Computed values

With DFT (r2SCAN), we obtain for Ge3 N8 Si3 (space group Pm, No. 6) a ΔH_mix relative to Si3N4 (P63/m) and Ge3N4 (P63/m) of 14.17 meV/atom.